Computed values

With DFT-LDA, we obtain for Fe5Al3 (space group Cmmm) a formation enthalpy of -0.34 eV/atom. With r2SCAN+rVV10, we obtain for an ultrathin sheet of ScInTe3 (space group #36) (layer number N = 1) a formation enthalpy of -0.87 eV/atom. With optB86b-vdW, we obtain for Mg2Mo3O8 (space group P63mc) (remark: doubtful: it includes the strain energy of another functional's geometry) a formation enthalpy of -2.41 eV/atom. Calculations on BaSrCu2O4 (space group #2) with MACE-MPA-0 (machine-learned potential) yield a formation enthalpy of -1.80 eV/atom. With DFT-LDA, we obtain for calcium nitride hydride (Ca2NH) (space group #227) (remark: doubtful: it includes the strain energy of another functional's geometry) a formation enthalpy of -0.99 eV/atom. Calculations on Cs3Au2I (space group C2/c) with HSE yield a formation enthalpy of -0.75 eV/atom. With BEEF-vdW, we obtain for Hf2MoTi2S5Se5 (space group #8) (remark: doubtful: it includes the strain energy of another functional's geometry) a formation enthalpy of -1.14 eV/atom. With MS-B86bl, we obtain for ZrFe3B2 (space group #191) a formation enthalpy of -0.42 eV/atom. With mBEEF, we obtain for SrPd4In6 (space group I-42m) (remark: doubtful: it includes the strain energy of another functional's geometry) a formation enthalpy of -0.62 eV/atom. With DFT-LDA, we obtain for VSn3SSe7 (space group Cm) (remark: doubtful: it includes the strain energy of another functional's geometry) a formation enthalpy of -0.34 eV/atom. Calculations on TaNb5 (space group #216) with MACE-MPA-0 (machine-learned potential) yield a formation enthalpy of 0.20 eV/atom. With DFT-LDA, we obtain for CaY2Au2AgIn3 (space group #44) (remark: doubtful: it includes the strain energy of another functional's geometry) a formation enthalpy of -0.71 eV/atom. With r2SCAN+rVV10, we obtain for GeBiGaTe4 (space group #12) a formation enthalpy of -0.15 eV/atom. Calculations on Zr2Ti3RuN6 (space group #12) with PET-OMat-S (machine-learned potential) yield a formation enthalpy of -1.37 eV/atom. With r²SCAN, we obtain for SrAs2Se3S (space group #1) a formation enthalpy of -0.75 eV/atom. With HSE, we obtain for Al4Zr2TiO12 (space group #148) a formation enthalpy of -3.22 eV/atom. Calculations on HfTe4 (space group P4/mcc) with DFT-LDA (remark: doubtful: it includes the strain energy of another functional's geometry) yield a formation enthalpy of -0.49 eV/atom. Calculations on orthorhombic perovskite lead zirconate (space group #55) with GGA-PBEsol yield a formation enthalpy of -2.54 eV/atom. Calculations on Mg6Ga5Al (space group #71) with MACE-MPA-0 (machine-learned potential) yield a formation enthalpy of -0.12 eV/atom. With r²SCAN, we obtain for TiTaB3 (space group #63) a formation enthalpy of -1.01 eV/atom. With DFT-LDA, we obtain for SrIrGaO6 (space group #149) (remark: doubtful: it includes the strain energy of another functional's geometry) a formation enthalpy of -1.82 eV/atom. With r2SCAN+rVV10, we obtain for TaFeTe2 (space group #156) a formation enthalpy of -0.21 eV/atom. Calculations on ScTi7As8 (space group #8) with BEEF-vdW (remark: doubtful: it includes the strain energy of another functional's geometry) yield a formation enthalpy of -0.91 eV/atom. With r²SCAN, we obtain for Sc4Si3GeO14 (space group P1) a formation enthalpy of -3.30 eV/atom. Calculations on Hf3Ti2In3 (space group P63/mcm) with PET-OMat-S (machine-learned potential) yield a formation enthalpy of -0.15 eV/atom. With WC, we obtain for V8Ga4BC3 (space group #160) (remark: doubtful: it includes the strain energy of another functional's geometry) a formation enthalpy of -0.54 eV/atom. With r²SCAN, we obtain for SrPdGa2 (space group #166) (remark: doubtful: it includes the strain energy of another functional's geometry) a formation enthalpy of -0.62 eV/atom. With r²SCAN, we obtain for Rb2AgAuH6 (space group #139) a formation enthalpy of -0.17 eV/atom. With GGA-PBEsol, we obtain for ScAlTa2O8 (space group Cmmm) a formation enthalpy of -3.08 eV/atom. With r²SCAN, we obtain for UPTe (space group #139) (remark: doubtful: it includes the strain energy of another functional's geometry) a formation enthalpy of -0.91 eV/atom. Calculations on CsRbCd2SbAs (space group Imm2) with PBEsol+D3(BJ) (remark: doubtful: it includes the strain energy of another functional's geometry) yield a formation enthalpy of -0.37 eV/atom. Calculations on BaPdO3 (space group #186) with GGA-PBEsol yield a formation enthalpy of -1.56 eV/atom.